ScInAl2N4 (Ama2, orthorhombic) was studied in PET-OMat-S (machine-learned potential), where its G_Hill equals 74.62 GPa, its VRH Young's modulus equals 192.5 GPa, its ω_max(Γ) of the simulation cell equals 697.4 1/cm, its ΔE vs. I-4 order equals 24.68 meV/atom, its Poisson's ratio (Voigt–Reuss–Hill average) equals 0.290 and its longitudinal acoustic velocity (polycrystalline average) equals 7.607 km s⁻¹.

Within PET-OMat-S (machine-learned potential), Al8NAs4Sb3 (P3m1) (at 0.5 GPa) is found to have an average volume per atom of 23.9 A^3/atom.